a-Al2O3 (7.2 OH/nm²), reaction O-H* + WCl5 → O-WCl4* + HCl at a full inhibitor layer of acetic acid (bound by AcOH + OH* → C2H3O2* + H2O; 5.4 per nm²), A = 1.11 nm² per cell by optB88-vdW//r2SCAN+rVV10 (remark: not checked against measurements; a surface atom is drawn up, over an unknown barrier; an unconfirmed saddle; one patch of a glass that a learned potential made; other bonds change too; the reference layer relaxed to a lower form; the slab has a lower form) -> ΔE_TS (vs. separated reactants) 1.41 eV, activation barrier from the adsorbed state 2.80 eV, ΔE‡ shift of the TS level by the inhibitor (inhibited − uninhibited, best site on each) 2.81 eV
low-density a-InGaZnO4 model with ρ = 5.53 g·cm⁻³, In atom (bonded to 5 O and 1 H; to 5 O without the defect; 2.04 Å from the defect) at interstitial H (charge -1; as H on metal; nearest metals In at 1.9 Å, In at 2.0 Å, In at 3.6 Å, In at 3.7 Å and In at 3.7 Å) by r²SCAN (remark: not checked against measurements; a learned potential made the glass; usually not the lowest form at this charge; without the cell's charged background, about 0.2 eV higher per unit of positive charge; with the core hole its sign may differ) -> initial-state In 1s core-level shift (CLS) from the mean In binding energy in the defect-free film 0.10 eV, initial-state In 1s core-level binding energy shift relative to the same atom in the defect-free structure -0.25 eV
a-InGaZnO (In:Ga:Zn = 2:1:2), In atom (bonded to 5 O; to 6 O without the defect; 2.58 Å from the defect) at an O vacancy holding one H (charge +1; as H on metal; the missing O was bonded to 3 In; nearest metals In at 2.1 Å, In at 2.1 Å, In at 2.6 Å, In at 3.3 Å and Zn at 3.5 Å) by LAK on r2SCAN geometries (remark: such values missed their lab check, which had only other elements; a learned potential made the glass) -> ¹¹⁵In quadrupolar coupling constant C_Q -305 MHz
substitutional S on the Zr site in freestanding 1T-ZrS2 monolayer by r2SCAN+rVV10+SOC (remark: one charge is never the lowest in HSE06 (negative U); an unsure charge correction; such values missed their lab check) -> E(2+/1+) - E_VBM 0.26 eV, E_CBM - E(2+/1+) 1.23 eV, (+2/+1) charge transition level relative to the vacuum level -6.50 eV
a-SiO2 (4.1 OH/nm²), reaction [C2F3O2]* + Hf(NMe2)4 → NMe2* + [C2F3O2]Hf(NMe2)3 (Hf(NMe2)4 = tetrakis(dimethylamido)hafnium) at a full inhibitor layer of CF3COOH (bound by CF3COOH + OH* → C2O2F3* + H2O; 3.4 per nm²), less one molecule per cell,, A = 1.45 nm² per cell by HSE06-D3(BJ)//r2SCAN+rVV10 (remark: not checked against measurements; one patch of a glass that a learned potential made; the separated products may be too high; the slab has a lower form) -> net reaction energy with reactants and products at infinite separation -0.84 eV
bixbyite In2O3 in Ia-3, Cl replacing O (ClO) by DD-RSH-CAM -> distance between Cl and its nearest neighbor In in the +1 charge state 2.40 Å, Cl off-site displacement, q = +1 0.31 Å
a-TiO2 (4.1 OH/nm²), H2 adsorbed on a full inhibitor layer of butylphosphonic acid (bound by BuPO3H2 + OH* → PC4H10O3* + H2O; 3.4 per nm²), A = 1.46 nm² per cell by optB88-vdW//r2SCAN+rVV10 (remark: r2SCAN+rVV10 missed its lab check on layers' densities and losses; one patch of a glass that a learned potential made) -> energy change on adsorption of the intact molecule (negative if bound) -0.14 eV
prereactive complex in the gas-phase abstraction reaction of IrCl3 with SiH3 forming IrCl2 and SiH3Cl, S = 3/2 by ωB97M-V//ωB97X-D3(BJ) (remark: not checked against measurements; strong spin-orbit coupling is left out) -> relative enthalpy at 298 K (vs. separated reactants) -213.7 kJ/mol
yttrium aluminum garnet (Al5Y3O12), Ge replacing Y (GeY), dopant-favourable growth limit, (Δμ_Ge, Δμ_Y) = (0, -5.75) eV with respect to the elements by r2SCAN with HSE06 band edges (remark: not checked against measurements) -> E_form at the VBM (q = +1) -0.49 eV, E_form at the VBM (q = 0) 2.77 eV, E_form at the VBM (q = -1) 5.97 eV, E_form (E_F at midgap) 2.63 eV
gas-phase dissociative electron attachment e⁻ + GeCl2(OEt) → GeCl2 + OEt⁻ by ωB97M-V//ωB97X-D3(BJ) (remark: not checked against measurements) -> thermodynamic energy threshold E_thr at 0 K 0.04 eV
reaction Ru(acac)2(CO)2(g) + Al(CH3)3(g) → RuAl(s) + 1/2 CH3CHCHC(CH3)O(g) + 3 CH3CCH(g) + 3/2 HCHO(g) + 2 CO(g) + 2 H2O(g), acac: acetylacetonate by ωB97M(2) with measured sublimation enthalpies and rev-vdW-DF2's formation energy of the solid (remark: the same calculation in ωB97M-V missed its lab check) -> enthalpy change of the reaction at 298 K 7.29 eV
Al(C2H5)F(a) → Al(C2H5)(a) + F(a) on the Al-terminated (110) face of Al3Ti by harmonic transition-state theory on r2SCAN+rVV10//rev-vdW-DF2 (remark: the same calculation in rev-vdW-DF2 missed its lab check on barriers) -> 200 °C forward rate constant, log10(k/s⁻¹) 6.6, 300 °C forward rate constant, log10(k/s⁻¹) 7.8, 400 °C forward rate constant, log10(k/s⁻¹) 8.6, log10(k_rev/s⁻¹) at 300 °C, per site at unit coverages 11.3